1. rhombohedral MnBa2B6O12 in R-3, #148: spin-polarised G0W0@HSE06 (with r2SCAN+U's spin-orbit coupling added) conduction-band-edge exchange splitting ΔEex (G₀W₀/HSE06 + SOC) 0.06 eV, G0W0(HSE06) quasiparticle gap including SOC 6.75 eV, energy of the lowest unoccupied d state above the CBM (G0W0 on HSE06, with SOC) 1.65 eV
2. trigonal V3K3O8 in P-3m1, #164: spin-polarised G0W0@HSE06 (with r2SCAN+U's spin-orbit coupling added) conduction-band-edge exchange splitting ΔEex (G₀W₀/HSE06 + SOC) 0.00 eV, G0W0(HSE06) quasiparticle gap including SOC 3.37 eV, energy of the lowest unoccupied d state above the CBM (G0W0 on HSE06, with SOC) 0.00 eV
3. wolframite nickel tungsten oxide: spin-polarised G0W0@HSE06 (with r2SCAN+U's spin-orbit coupling added) conduction-band-edge exchange splitting ΔEex (G₀W₀/HSE06 + SOC) 0.00 eV, G0W0(HSE06) quasiparticle gap including SOC 4.56 eV, energy of the lowest unoccupied d state above the CBM (G0W0 on HSE06, with SOC) 0.00 eV
4. double perovskite strontium copper tellurate: spin-polarised G0W0@HSE06 (with r2SCAN+U's spin-orbit coupling added) conduction-band-edge exchange splitting ΔEex (G₀W₀/HSE06 + SOC) 0.00 eV, G0W0(HSE06) quasiparticle gap including SOC 4.62 eV, energy of the lowest unoccupied d state above the CBM (G0W0 on HSE06, with SOC) 0.00 eV
5. monoclinic V4SrO8 in C2/m, #12: spin-polarised G0W0@HSE06 (with r2SCAN+U's spin-orbit coupling added) conduction-band-edge exchange splitting ΔEex (G₀W₀/HSE06 + SOC) 0.38 eV, G0W0(HSE06) quasiparticle gap including SOC 2.27 eV, energy of the lowest unoccupied d state above the CBM (G0W0 on HSE06, with SOC) 0.00 eV
6. MgMo2O4 in Fd-3m: spin-polarised G0W0@HSE06 (with PBEsol+U's spin-orbit coupling added) conduction-band-edge exchange splitting ΔEex (G₀W₀/HSE06 + SOC) 0.00 eV, G0W0(HSE06) quasiparticle gap including SOC 3.12 eV, energy of the lowest unoccupied d state above the CBM (G0W0 on HSE06, with SOC) 0.00 eV
7. monoclinic CuNa4O3 in Cc, #9: spin-polarised G0W0@HSE06 (with r2SCAN+U's spin-orbit coupling added) conduction-band-edge exchange splitting ΔEex (G₀W₀/HSE06 + SOC) 0.09 eV, G0W0(HSE06) quasiparticle gap including SOC 4.17 eV, energy of the lowest unoccupied d state above the CBM (G0W0 on HSE06, with SOC) 0.55 eV
8. grattarolaite (Fe3O7P): spin-polarised G0W0@HSE06 (with r2SCAN+U's spin-orbit coupling added) conduction-band-edge exchange splitting ΔEex (G₀W₀/HSE06 + SOC) 0.00 eV, G0W0(HSE06) quasiparticle gap including SOC 4.91 eV, energy of the lowest unoccupied d state above the CBM (G0W0 on HSE06, with SOC) 0.00 eV
9. orthorhombic CoLa2O4: spin-polarised G0W0@HSE06 (with r2SCAN+U's spin-orbit coupling added) conduction-band-edge exchange splitting ΔEex (G₀W₀/HSE06 + SOC) 0.00 eV, G0W0(HSE06) quasiparticle gap including SOC 3.47 eV, energy of the lowest unoccupied d state above the CBM (G0W0 on HSE06, with SOC) 0.36 eV
10. trirutile WV2O6: spin-polarised G0W0@HSE06 (with PBEsol+U's spin-orbit coupling added) conduction-band-edge exchange splitting ΔEex (G₀W₀/HSE06 + SOC) 0.00 eV, G0W0(HSE06) quasiparticle gap including SOC 2.12 eV, energy of the lowest unoccupied d state above the CBM (G0W0 on HSE06, with SOC) 0.00 eV
11. orthorhombic VTi2O4 in Fdd2, #43: spin-polarised G0W0@HSE06 (with PBEsol+U's spin-orbit coupling added) conduction-band-edge exchange splitting ΔEex (G₀W₀/HSE06 + SOC) 0.55 eV, G0W0(HSE06) quasiparticle gap including SOC 1.44 eV, energy of the lowest unoccupied d state above the CBM (G0W0 on HSE06, with SOC) 0.00 eV
12. ZrMoO4 in I41/amd: spin-polarised G0W0@HSE06 (with r2SCAN+U's spin-orbit coupling added) conduction-band-edge exchange splitting ΔEex (G₀W₀/HSE06 + SOC) 0.28 eV, G0W0(HSE06) quasiparticle gap including SOC 3.19 eV, energy of the lowest unoccupied d state above the CBM (G0W0 on HSE06, with SOC) 0.00 eV
13. tetragonal Mn2Rb3F7 in I4/mmm, #139: spin-polarised G0W0@HSE06 (with r2SCAN+U's spin-orbit coupling added) conduction-band-edge exchange splitting ΔEex (G₀W₀/HSE06 + SOC) 0.00 eV, G0W0(HSE06) quasiparticle gap including SOC 7.55 eV, energy of the lowest unoccupied d state above the CBM (G0W0 on HSE06, with SOC) 2.32 eV
14. orthorhombic CuSr2F6 in Cmce, #64: spin-polarised G0W0@HSE06 (with r2SCAN+U's spin-orbit coupling added) conduction-band-edge exchange splitting ΔEex (G₀W₀/HSE06 + SOC) 0.81 eV, G0W0(HSE06) quasiparticle gap including SOC 8.36 eV, energy of the lowest unoccupied d state above the CBM (G0W0 on HSE06, with SOC) 0.00 eV
15. trigonal VMg2O3 in P-3m1, #164: spin-polarised G0W0@HSE06 (with PBEsol+U's spin-orbit coupling added) conduction-band-edge exchange splitting ΔEex (G₀W₀/HSE06 + SOC) 0.00 eV, G0W0(HSE06) quasiparticle gap including SOC 3.85 eV, energy of the lowest unoccupied d state above the CBM (G0W0 on HSE06, with SOC) 1.25 eV
16. cryolite-type CuNa3F6 in P21/c, #14: spin-polarised G0W0@HSE06 (with r2SCAN+U's spin-orbit coupling added) conduction-band-edge exchange splitting ΔEex (G₀W₀/HSE06 + SOC) 3.59 eV, G0W0(HSE06) quasiparticle gap including SOC 6.29 eV, energy of the lowest unoccupied d state above the CBM (G0W0 on HSE06, with SOC) 0.00 eV